crystal, symmetry, system, functional, calculated energy band gap [eV]
MoWTa, -, "(100) slab, t ≈ 13 Å, outermost Mo atoms replaced with Nb", SCAN+rVV10, 0.00
Ni₅SiSe₂, "I4/mmm, tetragonal", "atomically thin sheet, 2-layer-thick film", DFT-LDA, 0.00